Calculations on a neutral Sn monovacancy in SnPbMg<sub>2</sub>Li<sub>4</sub> (R-3m) (simulation box of 32 atoms) with DFT (PBE) yield a density of states within about 0.4 eV of the Fermi level of 0.259 states/eV per atom.